{"formula": "3C-SiC", "sg": "F-43m", "case": "Au on Si's site, 3C polytype, charge +2, spin 1/2, about C3v symmetry, nucleus: Si with 4 C at 1.88 to 1.89 Å, 3.43 Å from the atom with the most spin, mean of 3 alike", "xc": "HSE06", "remark": "the isotropic part lacks core polarization", "weakest principal silicon-29 hyperfine coupling [MHz]": 2.07, "median-magnitude eigenvalue of A(²⁹Si) [MHz]": 2.71, "²⁹Si HF tensor principal value A_ii (largest in magnitude) [MHz]": 2.86}